DFT results

At the DFT-r2SCAN level, CuAg$_{3}$Pb$_{2}$Te$_{6}$ (P1, No. 1) shows a volume of 33.4 Å³ per atom. According to WC, an Ir$_{4}$RhAl$_{5}$(110) slab (P4/mmm, No. 123) (8.5 Å film) has a density of states within about 0.2 eV of the Fermi level of 0.417 states/eV per atom. According to DFT-HSE06, Ta$_{4}$Co$_{3}$Ru$_{5}$Al$_{4}$ (P$\bar{4}$3m, No. 215) has a density of states within about 0.4 eV of the Fermi level of 0.188 states/eV per atom, a spin polarisation near the Fermi level of 98.64 % and a largest spin moment on one atom of 1.516 μB. According to PET-OMat-S (machine-learned potential), HfAuAl (P6$_{3}$/mmc, No. 194) has a lowest optical phonon at the zone centre (negative if imaginary) of -34.28 cm⁻¹. According to DFT-PBEsol, Pd$_{3}$PtSn$_{8}$ (Pm$\bar{3}$m, No. 221) has an energy of formation of -0.44 eV per atom. At the rev-vdW-DF2 level, MnRhCl$_{6}$ (C2, No. 5) shows an energy of formation of -0.94 eV per atom. According to optB88-vdW, the point defect B$_\text{C}$ (next to 4 Nb and 1 Ta) in TaNbC$_{2}$ (P$\bar{3}$m1, No. 164) (1 in 16) (remark: doubtful: it includes the strain energy of another functional's geometry) has a substitution energy of 0.56 eV. According to DFT-r2SCAN, Ga$_{5}$Al$_{2}$As$_{7}$ (Imm2, No. 44) has a lattice constant a of 4.013 Å, a lattice constant b of 28.07 Å and a lattice constant c of 5.665 Å.